Calculated properties

Task: estimate the DD-PBE0 on HSE06 geometries result for the Sc_Si–Si_C center in 4H-silicon carbide (4H, charge state 0, spin 1/2, kk configuration on C and Si sites, near-C3v point group).
Answer: integrated spin density summed over all C sites 0.25 electrons, integrated spin density summed over all Sc sites 0.16 electrons and integrated spin density summed over all Si sites 0.59 electrons